Compound; Space group; Method; Result
monoclinic BaTiS4; C2/c, No. 15; MACE-MPA-0 (machine-learned potential); "Voigt–Reuss–Hill shear modulus 10.04 GPa; isotropic Young's modulus in the Voigt–Reuss–Hill (VRH) scheme 27.60 GPa; νH 0.374; longitudinal wave velocity of the polycrystalline aggregate 3.998 km/s; isotropic aggregate VS 1.794 km/s; elastic Debye temperature θD 198.9 K"
BaSrMgH6; P3m1; N12; "Voigt–Reuss–Hill shear modulus 36.21 GPa; isotropic Young's modulus in the Voigt–Reuss–Hill (VRH) scheme 84.93 GPa; second-order elastic constant C11 96.22 GPa; second-order elastic constant C12 14.62 GPa; second-order elastic constant C13 21.41 GPa"